First-principles data

| Compound | Symmetry | Case | Method | Result |
|---|---|---|---|---|
| orthorhombic chromium disilicide | Fddd | - | DFT (LDA) | minimum optical phonon frequency ω_min at the Γ point (imaginary modes negative) 183.5 1/cm |
| orthorhombic Hf2 O8 Si1 Ti1 | Cmm2 | (001)-plane biaxial strain: -2% | DFT-PBEsol | minimum optical phonon frequency ω_min at the Γ point (imaginary modes negative) -62.45 1/cm; direction-averaged optical dielectric constant 5.266; mean long-wavelength refractive index 2.295 |
| CaHf2Pt3 | P4/mmm | - | PET-OMat-S (machine-learned potential) | minimum optical phonon frequency ω_min at the Γ point (imaginary modes negative) 39.20 1/cm |
| tetragonal Fe4IrPd3 intermetallic | P4/mmm | - | PET-OMat-S (machine-learned potential) | minimum optical phonon frequency ω_min at the Γ point (imaginary modes negative) 57.84 1/cm |
| tetragonal Ag5Cu3 intermetallic | P4/mmm | - | PET-MAD-S 1.6 (machine-learned potential) | minimum optical phonon frequency ω_min at the Γ point (imaginary modes negative) 49.56 1/cm |
| monoclinic Al2 S3 Se3 Zr2 | Pm | - | MACE-MPA-0 (machine-learned potential) | minimum optical phonon frequency ω_min at the Γ point (imaginary modes negative) 73.41 1/cm |
| tetragonal Cd3 Hg2 S4 Se1 | I-4m2 | - | PET-OMat-S (machine-learned potential) | minimum optical phonon frequency ω_min at the Γ point (imaginary modes negative) 20.91 1/cm |
| Cd7Se5Te2 | R3m | - | Stillinger-Weber (force field) | minimum optical phonon frequency ω_min at the Γ point (imaginary modes negative) 26.22 1/cm |
| orthorhombic VFeRhPt intermetallic | Pmmm | - | MACE-MPA-0 (machine-learned potential) | minimum optical phonon frequency ω_min at the Γ point (imaginary modes negative) 114.5 1/cm |
| rhombohedral Cd1 S3 Te1 Zn3 | R3m | - | PET-OMat-S (machine-learned potential) | minimum optical phonon frequency ω_min at the Γ point (imaginary modes negative) 59.03 1/cm |
| rhombohedral scandium indium oxide (Sc2InO) | R-3m | - | MACE-MPA-0 (machine-learned potential) | minimum optical phonon frequency ω_min at the Γ point (imaginary modes negative) 94.74 1/cm |
| orthorhombic magnesium yttrium oxide (MgY2O4) | Cmce | - | MACE-MPA-0 (machine-learned potential) | minimum optical phonon frequency ω_min at the Γ point (imaginary modes negative) -146.3 1/cm |